{"compound": "trigonal HfNbS3Te", "space_group": "#156", "system": "+1.5% strain along the [1-100] axis, no transverse cell relaxation", "method": "MS-B86bl", "computed energy gap [eV]": 0.00}
{"compound": "rhombohedral AlB6P7", "space_group": "#146", "method": "DFT-PBEsol", "directional harmonic mean hole mass ⟨1/mh*⟩⁻¹ [m₀]": 0.300}
{"compound": "monoclinic PtCo2CuRuAl5", "space_group": "#8", "system": "+1.5% axial strain in the [010] direction", "method": "EV93", "DOS near EF (about ±0.2 eV) [states/eV per atom]": 0.616}
{"compound": "CaRh3Sn2", "space_group": "P6/mmm", "system": "on the lattice of CaRh3Ge2", "method": "MS1", "remark": "doubtful", "DOS near EF (about ±0.2 eV) [states/eV per atom]": 0.252}
{"compound": "CsY2TlSe4", "space_group": "P-6m2", "method": "PET-MAD-S 1.6 (machine-learned potential)", "formation energy [eV atom⁻¹]": -1.84}
{"compound": "monoclinic Pd3Co4Ru", "space_group": "#8", "method": "DFT-HSE06", "remark": "doubtful: it includes the strain energy of another functional's geometry", "formation energy [eV atom⁻¹]": -0.14}
{"compound": "monoclinic Lu2Sc3GaN6", "space_group": "#6", "method": "DFT-PBEsol", "remark": "doubtful: the gap is so narrow that the bands may be crossed or inverted", "computed energy gap [eV]": 0.09}
{"compound": "monoclinic C6H6IP", "space_group": "#11", "system": "at p = 1 GPa", "method": "PET-OMat-S+D3(BJ) (machine-learned potential)", "volume [Å³/atom]": 11.7}
{"compound": "monoclinic MnCu3Fe6Al6", "space_group": "#5", "method": "DFT-PBEsol", "computed energy gap [eV]": 0.00}
{"compound": "monoclinic Pb2Ge4SeTe5", "space_group": "#12", "method": "SevenNet-0 (machine-learned potential)", "isotropic shear modulus μ (Hill approximation) [GPa]": 23.30, "Hill-averaged Young's modulus [GPa]": 57.97, "Hill-averaged Poisson ratio": 0.244, "vL (polycrystal) [km/s]": 3.207, "transverse elastic wave velocity in the polycrystal [km/s]": 1.866, "Debye temperature from elastic wave velocities [K]": 199.7}
{"compound": "rhombohedral Ti3TaCo4", "space_group": "#166", "method": "BEEF-vdW", "formation energy [eV atom⁻¹]": -0.29}
{"compound": "RbKTiCl6", "space_group": "I-4", "system": "on the lattice of RbKZrCl6", "method": "DFT-r2SCAN", "remark": "doubtful", "directional harmonic mean hole mass ⟨1/mh*⟩⁻¹ [m₀]": 3.134}
{"compound": "NaH6PO6", "space_group": "P212121", "system": "at 5 GPa", "method": "DFT (LDA)", "computed minimum direct energy gap [eV]": 5.670}
{"compound": "triclinic Y3CuO6", "space_group": "#2", "method": "MACE-MPA-0 (machine-learned potential)", "volume [Å³/atom]": 13.4}
{"compound": "tetragonal MgCuSTe", "space_group": "#123", "method": "MS-B86bl", "DOS near EF (about ±0.2 eV) [states/eV per atom]": 0.422, "average band velocity magnitude at EF [10⁵ m/s]": 4.809}
{"compound": "tetragonal Nb4Sn4BiSb3", "space_group": "#107", "method": "DFT-r2SCAN", "DOS near EF (about ±0.4 eV) [states/eV per atom]": 0.288}